Simulation summary

formula & space group & system & method & remark & result \\
\hline
gaseous IrI3⁻ & - & doublet, anion of: iridium triiodide & ωB97M-V//ωB97X-D3(BJ) & a ground state's spin is unsure & electronic energy of the quartet relative to the doublet 0.08 eV \\
gas-phase reaction TaF4(NHMe) → TaF4 + NHMe & - & - & a collision-limit estimate on ωB97M(2)//PBE0-D3(BJ) & not checked against measurements & log10(k∞,max/s⁻¹) at 200 °C -24.1; log10(k∞,max/s⁻¹) at 300 °C -16.6; log10(k∞,max/s⁻¹) at 400 °C -11.3 \\
saddle point for N migration into the Rh(111) surface & - & N coverage 10.6 nm⁻² (6 per cell), least strongly bound atom between its lowest-energy surface and subsurface (depth ≤ 2.15 Å) sites, others stay on the surface & rev-vdW-DF2 & the saddle leads to a state with a displaced host atom & maximal host-lattice displacement u$_{max}$ produced jointly by all N atoms in the cell 1.63 Å; lattice distortion energy of the host per cell, induced by all N atoms together 3.58 eV \\
Br-doped ZnO (P63mc, 6.25% of O sites substituted, 2.6×10²¹ cm⁻³) & - & neutral dopants in a periodic supercell, undoped r2SCAN lattice parameters, without SOC & TASK on r²SCAN geometries & not checked against measurements & zone-folding-corrected Fermi velocity ratio v$_{F}$(doped)/v$_{F}$(undoped band) 0.98; spectral weight of the unfolded band at the Fermi surface 80 %; Br character of the band at the Fermi surface 1.7 %; contribution of the replaced host atom to the band at the Fermi surface before doping 3.6 % \\
amorphous In-Ga oxide (In:Ga = 1:5) & - & H atom (neighbours Ga at 2.18 Å (which has 4 O); nearest O at 2.46 and 2.51 Å) with the most spin in its sphere at interstitial H (charge 0; as H on metal; nearest metals Ga at 2.2 Å, Ga at 2.9 Å, In at 3.1 Å, Ga at 3.3 Å and Ga at 3.3 Å) & r²SCAN & a learned potential made the glass; the structure isn't a minimum in HSE06; this form is never the stable one in HSE06 & spin-up minus spin-down s-electron count in the atomic PAW sphere 0.348 electrons \\
As-doped Si$_{3}$Ge (P-4m2, 6.25% of Ge sites substituted, 7.5×10²⁰ cm⁻³) & - & ordered-alloy model without spin-orbit coupling, periodic arrangement of neutral dopant atoms, undoped bulk r2SCAN cell dimensions & LAK on r²SCAN geometries & the same calculation in HSE06 missed its lab check & calculated ΔE$_{g}$ (undoped host, same electron density, jellium background) 0.003 eV \\
low-density a-InGaZnO$_{4}$ (ρ = 4.75 g/cm³) & - & O atom (of a hydroxyl; neighbours Zn at 2.02 Å (which has 4 O), In at 2.09 Å (5 O); H at 0.982 Å; 0.98 Å from the defect) at interstitial H (charge -1; as a hydroxyl; nearest metals Zn at 2.4 Å, In at 2.6 Å, In at 2.6 Å, In at 2.9 Å and Zn at 3.2 Å) & r²SCAN & such values missed their lab check; a learned potential made the glass; it may ionize in a larger cell; metals trap two of the electrons, and in HSE06 such forms are almost never as stable as charge +1 & nuclear quadrupole coupling constant C_Q of ¹⁷O -5.47 MHz; η (EFG) 0.82 \\
single W adatom on W(110) under 3% biaxial compressive strain & - & - & r²SCAN+rVV10 & this method missed its lab check on metal adatoms & ΔE$_{ads}$ from the free atom (negative = exothermic) -6.745 eV \\
zincblende SiGe & No. 216 & germanium interstitial, ordered-alloy cell, spin magnetization 1 μB with defect charge +1 and 0 μB with defect charge 0, defect charge +1 taken in a metastable atomic arrangement & r²SCAN + one-dimensional multiphonon theory with HSE06 coupling & one charge is never the lowest (negative U); the same atoms are lower as another defect; one vibration describes it poorly; one charge would lose its carrier to a band; such values missed their lab check badly, and real capture can be far faster & hole capture cross-section σ$_{p}$ at 300 K via direct multiphonon emission, defect charge q = 0 before capture 1.7e-16 cm² \\
pristine α-Al$_{2}$O$_{3}$(0001) & - & surface Al atom (bonded to 3 O, and to Cl of the adsorbate; 0.7 Å above the adsorbate-free surface's top heavy atom; one of 2 alike) beside reacted BCl3 (split into BCl2 (on Al and O) and Cl (on Al)), adsorbed at an areal density of 0.73/nm² & r²SCAN on r²SCAN+rVV10 geometries & other products may be lower & Bader charge on Al in the ground state 2.47 e; final-state Bader charge of Al, including the core-hole charge 2.88 e; initial-state Al 2p3/2 CLS range over like atoms (max − min) 0.28 eV \\
surface reaction C$_{2}$H$_{5}$_ads → C$_{2}$H$_{4}$_ads + H_ads on CoAl(110), Al/Co termination & - & - & RPBE//rev-vdW-DF2 & not checked against measurements & ΔE of reaction with adsorbates at infinite separation -0.54 eV \\
RuAl & No. 221 & (4 4 $\bar{1}$) facet, miscut from (110), not reconstructed, second most favorable edge in PBEsol at the middle of the chemical potential range, most undercoordinated atom Ru with 7 neighbors, 0.5 Al atoms per period short of the bulk-plus-terrace count & r²SCAN+rVV10 on rescaled PBEsol geometries & not checked against measurements; run without spin, though a magnetic state lies lower & specific surface energy (chemical potentials midway between the pure elements' limits) 3.19 J/m² \\
+2 charge state of a peroxide created by self-trapping of holes in a-In-Zn-O (In-to-Zn ratio of 1 to 1) & - & on atoms within a few Å of an O site at the top of the valence band, originally bonded to Zn at 2.00 Å, In at 2.09 Å, Zn at 2.09 Å, In at 2.17 Å, Fermi level at the conduction band minimum, against the perfect film & HSE06 & a learned potential made the glass; not checked against measurements, and a related check on crystals missed; one site in one model & E$_{form}$, charge state +2 1.81 eV \\
hydroxylated ($\bar{1}$11) face of monoclinic-phase HfO$_{2}$ with singly coordinated OH at 2.3 nm⁻² and bridging OH at 2.3 nm⁻² & - & band of the bend of OH bonded to two Hf (the 5th highest in wavenumber of 5 such; one mode per cell) at the reacting site after the step O-H* + HfI4 → O-HfI3* + HI, 1.3 nm² supercell & PBEsol & not checked against measurements; the product may have lower forms; rough, from few k-points & in-plane IR intensity per cell (x + y) 260 km/mol \\
Si$_{2}$CN$_{4}$ & No. 41 & substitutional sodium impurity at the carbon site & DD-RSH-CAM & this charge state isn't settled & r$_{min}$(Na–N), charge state q = +3 2.46 Å; distance of the Na atom from the lattice site, charge +3 2.82 Å; r$_{min}$(Na–N), charge state q = +2 2.51 Å; distance of the Na atom from the lattice site, charge +2 2.17 Å; r$_{min}$(Na–N), charge state q = +1 2.37 Å; distance of the Na atom from the lattice site, charge +1 2.35 Å \\
wurtzite GaN & P63mc & B on Ga's site, net spin 1 μB at charge +1 and 0 μB at charge 0 & HSE06 & - & total mass-weighted distortion ΔQ (+1/0) 3.96 amu^½ Å; maximum displacement of any atom between the q = +1 and q = 0 geometries 0.56 Å \\
gas-phase abstraction Ta((CH3)3CN)(N(CH3)2)3 + H → Ta(CH3C(CH2)(CH3)N)(N(CH3)2)3 + H2 & - & - & PBE0-D3(BJ)//ωB97X-D3(BJ) & the same calculation in ωB97M-V missed its lab check on activation energies & H(TS) − H(separated reactants) at 298 K on the doublet (S = 1/2) surface 27.4 kJ/mol \\
amorphous SiO2 with 4.1 OH per nm² & - & reaction Ru(tmm)(CO)3 → Ru(tmm)(CO)2* + CO (Ru(tmm)(CO)3 = tricarbonyl(trimethylenemethane)ruthenium) at a full inhibitor layer of (3-aminopropyl)triethoxysilane (bound by APTES + H* → SiC7H18NO2* + C2H6O; 1.4 per nm²), 1.45 nm² cell, gas at 10 Pa & transition-state theory on rev-vdW-DF2//r²SCAN+rVV10 & not checked against measurements; from a constrained structure, not a true saddle; one patch of a glass that a learned potential made; the slab has a lower form; with estimated vibrations & log10(k/s⁻¹) from the adsorbed state at 250 °C -9.8 \\
reactant complex of the gas-phase abstraction Ir(acac)(CO)2 + NH2 → Ir(CH3C(O)CHC(CH2)O)(CO)2 + NH3 & - & doublet; acac: acetylacetonate & ωB97M-V//ωB97X-D3(BJ) & not checked against measurements & enthalpy at 298 K with respect to the infinitely separated reactants -11.0 kJ/mol \\
dissociation of adsorbed CH$_{3}$C(CH)CHC(CH$_{3}$)CH$_{2}$O into adsorbed CH$_{3}$C(C)CHC(CH$_{3}$)CH$_{2}$O and H on Ru(0001) & - & - & rev-vdW-DF2 & not checked against measurements & ΔE of reaction with adsorbates at infinite separation -0.39 eV \\
Mo(110)-(2×1)-O (θ = 1/2, 3-fold hollow sites) & - & N atom (in C6H18N3Ti; bonded to 2 C and Ti, and to Mo of the surface) of the adsorbed product of the step Ti(NMe2)4 → Ti(NMe2)3* + NMe2*, adsorbed at an areal density of 0.89/nm² & r²SCAN on r²SCAN+rVV10 geometries & the product may have lower forms & Bader charge on N in the ground state -1.24 e; final-state Bader charge of N, including the core-hole charge -1.20 e; extra electrons in the adsorbate's Bader volumes with the core hole relative to the ground state (overestimate of charge transfer) 0.58 \\
bare TiN(100) slab & - & RuO4 adsorbed on a full inhibitor layer of thiophene (bound by thiophene → C4H3S* + ½ H2; 3.9 per nm²), 1.78 nm² surface unit cell & transition-state theory on optB88-vdW//r²SCAN+rVV10 & not checked against measurements; its electronic state is in doubt; with estimated vibrations & Arrhenius parameter E$_{a}$ of molecular desorption at 250 °C 3.58 eV; log10[k$_{des}$,mol (s⁻¹)] at 150 °C -24.9; log10[k$_{des}$,mol (s⁻¹)] at 250 °C -16.7; log10[k$_{des}$,mol (s⁻¹)] at 350 °C -11.2 \\
the aqueous cleavage of the Si-Cl bond of SiH2(SiH3)-Cl (a cluster model of silicon after a halogen's etch) by water & - & 3 further explicit waters, in pure water, associative path & DLPNO-CCSD(T)/CBS//B3LYP-D4 plus ωB97M-V/SMD solvation & this method missed its lab check; no saddle was found, so a constrained structure stands in for it & first transition-state free energy referenced to the reactants at infinite separation (silicon–oxygen bond formation, 25 °C) 25.0 kJ/mol \\
(11$\bar{2}$0) facet of α-AlF$_{3}$ & - & reaction Al(hfac)* + F* + Hhfac(g) → Al(hfac)2* + HF(g) at a top Al atom (originally bonded to 5 F), surface unit cell of 1.39 nm² & r²SCAN+rVV10 & not checked against measurements; a state may be metastable & reaction energy of the ligand's uptake -0.58 eV \\
Si-doped polar orthorhombic (Pca2_1) HfO$_{2}$ with Si on 3.12% of the cation sites and uncompensated vacancies on 3.12% of the O sites & - & stress-free boundary conditions, one quasirandom Hf$_{31}$SiO$_{62}$ simulation cell, whole-cell polarization switching that swaps polar and spacer layers & PBEsol & not checked against measurements & ferroelectric switching barrier 71.4 meV per formula unit; energy of the switched state relative to the initial state, with the dopant sites unchanged 33.1 meV per formula unit; spontaneous polarisation along c, taken as half the switched charge 50.4 μC cm⁻² \\
La,Al-codoped polar orthorhombic (Pca2_1) Hf$_{0.5}$Zr$_{0.5}$O$_{2}$ with La on 6.25% and Al on 6.25% of the cation sites and compensating vacancies on 3.12% of the O sites & - & zero external stress, one Hf$_{14}$Zr$_{14}$La$_{2}$Al$_{2}$O$_{62}$ SQS supercell, one domain, index 1 for the long axis and 3 for the polar axis, pointing along P relative to fluorite & PBEsol & not checked against measurements; the polar phase is strongly distorted & C$_{44}$ 57 GPa; C$_{55}$ 47 GPa; C$_{66}$ 70 GPa \\
reaction Ru(tmm)* → Ru* + tmm* on Ru/Si-terminated CsCl-type RuSi(110) & - & tmm: trimethylenemethane & rev-vdW-DF2 & this method missed its lab check & E$_{a}$ from the adsorbed reactant 1.83 eV \\
one Bi atom on free-standing graphene with a single C vacancy & - & where it lands & r²SCAN+rVV10 & this method missed its lab check & atom-to-midplane distance of the sheet 1.75 Å \\
bare C54-TiSi2(001) & - & surface Ti atom (bonded to 6 Si, and to N of the adsorbate; 0.1 Å below the adsorbate-free surface's top heavy atom) beside adsorbed atomic N, coverage 0.64 per nm² & r²SCAN on r²SCAN+rVV10 geometries & the thin slab distorts; the surface is metastable, as it has a lower form & Bader charge on Ti in the ground state 1.28 e; final-state Bader charge of Ti, including the core-hole charge 0.88 e \\
fcc Cu Σ13 (510)[001] symmetric tilt grain boundary containing Ru & - & 0.98 nm² per solute atom & RPBE & the same calculation in r2SCAN missed its lab check & segregation energy at the preferred site with respect to the substitutional position in bulk Cu (negative = exothermic) -0.01 eV \\
gaseous AlMe3(C2H4) & - & name: (ethylene)trimethylaluminium & ωB97X-D3(BJ) & - & shortest central atom–ligand distance d(Al–C) 1.967 Å; longest Al–C distance from the central atom to a ligand 2.641 Å; min ∠C-Al-C 118 °; widest angle at aluminum between two Al–C bonds 119 °; smallest C-Al-C2H4 angle 96 degrees; largest C-Al-C2H4 angle 98 degrees \\
gaseous ZrMe4⁻ & - & doublet, anion of: tetramethylzirconium & ωB97X-D3(BJ) & - & Hirshfeld charge on Zr 0.47 e; net Hirshfeld charge of each methyl (CH3) ligand -0.37 e; Hirshfeld spin population on the Zr atom 0.82; Hirshfeld N$_{α}$ − N$_{β}$ for each methyl ligand 0.04 \\